First-principles data

| Crystal | Symmetry | Functional | Static dielectric constant |
|---|---|---|---|
| SrCa₂Bi₂ | P3̄m1, #164 | r2SCAN and r2SCAN+rVV10 | 13.2 |